First-principles data

RaNp(PO4)2 (space group C2/c) was studied in HSE, where its calculated bandgap equals 3.84 eV.
Within r²SCAN, Zr6RhAu (space group Pm-3) is found to have a main component Vzz of the EFG tensor at Zr of 14.0 ×10²¹ V/m², an EFG asymmetry parameter η at the Zr site of 0.16, an absolute value of the nuclear quadrupole coupling constant of zirconium of 59.6 MHz, a frequency of the uppermost Zr NQR line of 17.8 MHz, a main component Vzz of the EFG tensor at Rh of 0.00 ×10²¹ V/m² and a main component Vzz of the EFG tensor at Au of 0.00 ×10²¹ V/m².
Within r2SCAN+rVV10, Cs2Ac2NpS6 (space group C2/m) is found to have an electron DOS effective mass of 8.0 m0, a conduction band effective density of states Nc at room temperature of 5.7e+20 per cm³, an energy distance to the next-lowest conduction band with the same spin orientation of 0.00 eV, an exchange splitting between the conduction band minima of the two spin channels of 0.62 eV, a hole eff. mass of 5.8 m0 and a hole DOS effective mass of 6.6 m0.
Within r²SCAN, AgAlSi3O8 (space group P-1) is found to have an average volume of silver atoms by Bader partitioning of 20.8 Å³, an average volume of aluminum atoms by Bader partitioning of 3.5 Å³, an average volume of silicon atoms by Bader partitioning of 2.7 Å³ and an average volume of oxygen atoms by Bader partitioning of 17.1 Å³.